DFT results

Cd4 Mg1 S5 (I-4m2, tetragonal) was studied in DFT (r2SCAN), where its formation energy equals -0.99 eV per atom.
Within DFT (LDA), Bi1 Ni6 Sb1 (Cmmm, orthorhombic) is found to have a formation energy of -0.02 eV per atom.
Ca1 Cu4 Pt1 (P-6m2, hexagonal) was studied in hybrid DFT (HSE06), where its formation energy equals -0.32 eV per atom.
Within PET-OMAD-S (machine-learned potential), CdGa4Sb4Se (R3m) is found to have a formation energy of -0.21 eV per atom.
Within optB88-vdW, La4 N2 Se3 (C2/c, monoclinic) (remark: doubtful: it includes the strain energy of another functional's geometry) is found to have a formation energy of -1.97 eV per atom.
Al3 Pt1 Ti2 (R-3m, rhombohedral) was studied in vdW-DF-cx, where its formation energy equals -0.65 eV per atom.
Within DFT (LDA), Cu1 Ga1 S1 Te1 (I2_12_12_1, orthorhombic) is found to have a formation energy of -0.39 eV per atom.
Al1 In2 N4 Sc1 (C2/m, monoclinic) was studied in DFT (r2SCAN), where its formation energy equals -0.75 eV per atom.